Simulation summary

r2SCAN gives orthorhombic YLu<sub>2</sub>TaO<sub>7</sub> (space group Cmcm) an ε<sub>s</sub> of 54.
r²SCAN+D3(BJ)-ATM predicts that tetragonal Y<sub>2</sub>VAsO<sub>8</sub> (space group I-4m2) has an ε<sub>s</sub> of 10.
PBEsol predicts that scheelite-type LuVO<sub>4</sub> ((110)-plane biaxial strain: -2.4%) has an ε<sub>s</sub> of 18.
r2SCAN predicts that monoclinic Sr<sub>3</sub>Ca<sub>3</sub>GeO<sub>8</sub> (space group C2/m) has an ε<sub>s</sub> of 16.
PBEsol gives rhombohedral AgCNS (space group R3m) an ε<sub>s</sub> of 6.
r²SCAN+D4 predicts that cubic Cs<sub>2</sub>LiAlCl<sub>6</sub> (space group Fm-3m) (under 1 GPa) has an ε<sub>s</sub> of 12.
r2SCAN gives monoclinic YCuSnSe<sub>2</sub>S (space group Cc) ((100)-plane biaxial strain: -1.2%) an ε<sub>s</sub> of 21.
r2SCAN predicts that cubic MgZrF<sub>6</sub> has an ε<sub>s</sub> of 5.
LDA predicts that NaCaCoH6 (space group F-43m) has an ε<sub>s</sub> of 9.
r²SCAN+D3(BJ)-ATM predicts that CaMg2H6 (space group P4/mmm) (+0.8% biaxial strain in the (110) plane) has an ε<sub>s</sub> of 12.
PBEsol gives triclinic Mg<sub>2</sub>Zn<sub>4</sub>Se<sub>3</sub>S<sub>2</sub>Te (space group P1) an ε<sub>s</sub> of 9.
PBEsol gives orthorhombic Al<sub>6</sub>PSb<sub>5</sub> (space group Pmm2) (remark: doubtful) an ε<sub>s</sub> of 13.
PBEsol gives monoclinic ZrTi<sub>3</sub>N<sub>4</sub>O<sub>2</sub> (space group Cm) (remark: doubtful) an ε<sub>s</sub> of 101.
PBEsol predicts that rhombohedral ZnSiO<sub>3</sub> (space group R3c) has an ε<sub>s</sub> of 24.
r²SCAN+D3(BJ)-ATM predicts that tetragonal Cs<sub>2</sub>MgI<sub>2</sub>Cl<sub>2</sub> (space group I4/mmm) (under uniaxial strain of -1.5% in the [100] direction) has an ε<sub>s</sub> of 11.
PBEsol predicts that InNbO4 (space group F-43m) (on the lattice of YNbO4) has an ε<sub>s</sub> of 5.